Formula  Symmetry  Theory  Density of states within about 0.2 eV of the Fermi level [states/eV per atom]
tetragonal RuNiCuAl3  P4mm, No. 99  r2SCAN+rVV10  0.368
trigonal InB3P2As2  P3m1, No. 156  rMS-RPBEl  0.161
rhombohedral PbGe2Si2  R3m, No. 160  r2SCAN-L  0.056
orthorhombic Mg3Co2Cu  Cmmm, No. 65  AM05  0.725